Computed values

- otherwise clean Si₀.₅Ge₀.₅(001)-(2×1) strained to the Si lattice constant (−2.0%), reaction SiH2CH3* → SiH2* + CH3* (decomposition of an adsorbed fragment; the group's CH3 moves to a surface Si atom that is two bonds from its site, and its Si atom bonds to a surface Ge atom that is two bonds from its site) at the two atoms of one dimer (Si-SiH2CH3 and Si-H), lateral cell area of 2.36 nm²: RPBE//r2SCAN+rVV10 (remark: not checked against measurements; one random arrangement of the alloy; the reference surface relaxed to a lower form) ΔE to the best-site product found -0.21 eV
- the reaction Hf(NH3)Br* → Hf(NH3)* + Br* on Hf/N-terminated HfN(100): RPBE//rev-vdW-DF2 (remark: this method puts whole depositions too far uphill) Δ_rE for separately adsorbed species 0.48 eV
- monoclinic HfO₂(1̄11) bearing 2.3 terminal OH and 2.3 bridging OH per nm² (hydroxylated), reaction O-H* + O-SiH2(NEt2)* → (O)2SiH2* + HNEt2 (later ligand exchange; following O-H* + SiH2(NEt2)2 → O-SiH2(NEt2)* + HNEt2; the grafted Si is bonded to one O of the surface), lateral cell size 1.31 nm²: RPBE//r2SCAN+rVV10 (remark: not checked against measurements) reaction energy at the most stable site found, to the separated products -0.79 eV
- otherwise H-covered Ge(001)-2×1, reaction F* + H* → HF(g) (recombinative desorption) at neighbouring atoms of two dimers in one row (Ge-F and Sn-H), 2.56 nm² cell: HSE06-D3(BJ)//r2SCAN+rVV10 with a ωB97M-V cluster correction (remark: not checked against measurements) net reaction energy to the desorbed, separated products 1.70 eV, ΔE(ads. products), pre-desorption reaction energy 1.32 eV, desorption energy of the gaseous product 0.37 eV
- scission of surface-bound CNH₂ into surface-bound NH₂ and a carbon adatom on the Al termination of NiAl(100): rev-vdW-DF2 (remark: not checked against measurements) Δ_rE for separately adsorbed species -2.08 eV
- dissociation step Al(CH₃CH(CH₂)CH₃)2Cl(ad) → Al(CH₃CH(CH₂)CH₃)2(ad) + Cl(ad) on the Al/Ru-terminated RuAl(110) slab: r2SCAN+rVV10//rev-vdW-DF2 (remark: this method puts whole depositions too far uphill; the slab's lower magnetic state isn't used) Δ_rE for separately adsorbed species 0.14 eV
- bare (110)-oriented GaAs substrate, etch step (*As)2(*AsH)GaBr → the surface without it + GaBr(g) (GaBr leaving; once the site has reacted with 1 HBr), 1.35 nm² slab model: RPBE//r2SCAN+rVV10 (remark: not checked against measurements; it's only for a move to another site) ΔE (adsorbed products, before desorption) 0.99 eV
- a-SiO₂ slab with a surface OH concentration of 4.1 per nm², reaction O-H* + O-Al(OH)2* → (O)2Al(OH)* + H2O (condensation; following O-H* + AlMe3 → O-AlMe2* + CH4 and then O-AlMe2* + H2O → O-AlMe(OH)* + CH4 and then O-AlMe(OH)* + H2O → O-Al(OH)2* + CH4; the grafted Al is bonded to one O and one OH of the surface), lateral cell size 1.45 nm²: rev-vdW-DF2//r2SCAN+rVV10 (remark: not checked against measurements; one patch of a glass that a learned potential made) E(separated products) − E(initial state) 1.49 eV, reaction energy at the most stable site found, to the separated products 1.22 eV, ΔE to the adsorbed products (before desorption) 0.05 eV, desorption energy of the gas-phase product 1.44 eV
- a-La₂Si₂O₇, reaction Si-O + CH3OH → Si-OCH3 + H-O of one molecule with one Si-O bond, site-averaged over 3 representative bonds: r2SCAN on r2SCAN+rVV10 geometries (remark: the same calculation in r2SCAN+rVV10 missed its lab check on reaction energies; a learned potential made the glass; the search is unsure in glasses with a metal) ΔE_rxn (vs. free molecule + empty glass, negative = favourable) 1.69 eV
- amorphous Si₃N₄ with NH₂ and NH surface densities of 4.3 and 4.3 nm⁻², etch step (*N)SiF3 + HF(g) → *NH + SiF4(g) (HF breaking the last Si-N back bond, with a neighbouring group of the surface as the proton's relay; once the site has reacted with 2 HF), initial coordination shell of the reacting Si: 3 F at 1.57, 1.58 and 1.59 Å plus 1 N at 1.68 Å, scissile bond 1.68 Å, supercell area 1.16 nm²: RPBE//r2SCAN+rVV10 (remark: not checked against measurements; its edge-sharing tetrahedra may be unusually reactive; one patch of a glass that a learned potential made; one site of one small amorphous model; the reference surface relaxed to a lower form; the surface is metastable, as it has a lower form) energy of the separated products relative to the separated reactants -1.35 eV, ΔE (separated reactants → adsorbed products) -1.10 eV, desorption energy of the gas-phase product -0.25 eV
- reaction Mo(N(CH3)2)4(NH2)* + H* → Mo(N(CH3)2)3(NH2)* + HN(CH3)2* on Mo/N-terminated β-Mo2N(001): rev-vdW-DF2 (remark: this method puts whole depositions too far uphill) Δ_rE for separately adsorbed species -0.96 eV
- RhF₄* dissociation to RhF₃* and F* on the Al/Rh-terminated RhAl(110) surface at a preadsorbed C coverage of 7.9 nm⁻², lateral cell area: 1.01 nm²: rev-vdW-DF2 (remark: this method puts whole depositions too far uphill; the surface itself rearranges; the layer rearranges into a lower form than its reference; a bond is so stretched that an adsorbate may be little more than its pieces; an adsorbed state may be short-lived; the layer rearranges into a higher form than its reference, and a lower one may exist; the layer has a lower arrangement that the search missed; may include a further rebuilding of the surface; the layer is metastable) Δ_rE for separately adsorbed species -1.86 eV
- the reaction SiHCl3* → SiHCl2* + Cl* on Si-terminated tetragonal MoSi2(112) precovered with 4.0 N(CH3)2 per nm², 1.24 nm² cell: r2SCAN+rVV10//rev-vdW-DF2 (remark: not checked against measurements) Δ_rE for separately adsorbed species -0.51 eV
- elementary step CH₃OH* → CH₃* + OH* on Mo(321) at an Cl precoverage of 7.2 nm⁻², lateral cell area: 1.11 nm²: r2SCAN+rVV10//rev-vdW-DF2 (remark: not checked against measurements) Δ_rE for separately adsorbed species -1.70 eV
- Al(CH₃)Cl₂* dissociation to Al(CH₃)Cl* + Cl* at the (0001) surface of cobalt: optB88-vdW//rev-vdW-DF2 (remark: this method puts whole depositions too far uphill; a bond is so stretched that an adsorbate may be little more than its pieces) Δ_rE for separately adsorbed species -0.03 eV
- dimer-reconstructed Si(100)-(2×1) surface with each dimer atom capped by one Cl, etch step F(g) → F (on the site's own Si), with the surface's Si-Si (the named bond) parted (the first reaction of F• near the Si-Si back bond of (*Si)2SiCl2; once the site has reacted with 1 Cl2), A = 1.18 nm² per surface cell: r2SCAN+rVV10 (remark: not checked against measurements; includes the strain of a crowded layer; its electronic state is in doubt) ΔE from the separated reactants to the product -4.61 eV
- SiHCl₃* dissociation to SiHCl₂* + Cl* on the (111) face of Si-terminated CoSi₂ carrying 6.3 CH₂CHCH₂ per nm², lateral cell area: 1.12 nm²: optB88-vdW//rev-vdW-DF2 (remark: not checked against measurements; the surface itself rearranges; the layer rearranges into a higher form than its reference, and a lower one may exist; an adsorbed state may be short-lived; the search may have missed a lower arrangement of the layer) Δ_rE for separately adsorbed species 1.31 eV
- CH₃C(C)CH(ads) → CH₂C(C)CH(ads) + H(ads) on Al/Cu-terminated θ-CuAl₂(101): rev-vdW-DF2 (remark: not checked against measurements) Δ_rE for separately adsorbed species 0.45 eV
- reaction AlH2(Cp)* → AlH(Cp)* + H* on Al-terminated D023-ZrAl3(110): optB88-vdW//rev-vdW-DF2 (remark: this method puts whole depositions too far uphill) Δ_rE for separately adsorbed species 0.25 eV
- reaction Si(CH3)3(OCH(CH2N(CH3)2)(CH3))* → dmap* + Si(CH3)3* on Ni(111), dmap: 1-dimethylamino-2-propoxide: rev-vdW-DF2 (remark: not checked against measurements) Δ_rE for separately adsorbed species -0.13 eV
- dissociation of adsorbed Pt(CO) into Pt* and CO* on Pt(111): optB88-vdW//rev-vdW-DF2 (remark: this method puts whole depositions too far uphill) Δ_rE for separately adsorbed species 0.33 eV
- the reaction N2H4* → NH2NH* + H* on Ru(0001) precovered with 11.8 F per nm², 1.02 nm² cell: rev-vdW-DF2 (remark: not checked against measurements) Δ_rE for separately adsorbed species 1.04 eV
- clean Ta(110), reaction AlMe2* → AlMe* + Me* (further dissociation; following AlMe3 → AlMe2* + Me*; the grafted Al is bonded to four Ta of the surface), lateral cell area of 1.23 nm²: rev-vdW-DF2//r2SCAN+rVV10 (remark: not checked against measurements; the initial surface has a lower form) reaction energy -0.30 eV, ΔE to the best-site product found -0.66 eV
- reaction Sc(MeCp)* → Sc(cyclo[C(CH2)CHCHCHCH])* + H* on Sc/Si-terminated ScSi(010) (axes c < a < b): optB88-vdW//rev-vdW-DF2 (remark: this method puts whole depositions too far uphill) Δ_rE for separately adsorbed species -0.38 eV